Computed values

r2SCAN with HSE06 band edges run on anatase titanium dioxide, bromine substituting for oxygen (remark: the host's gap is unsure; this method missed its lab check) finished: (+5/+3) thermodynamic transition level above the valence band edge = 1.11 eV, (+5/+3) thermodynamic transition level below the conduction band edge = 2.53 eV, (+3/+1) thermodynamic transition level above the valence band edge = 1.46 eV, (+3/+1) thermodynamic transition level below the conduction band edge = 2.17 eV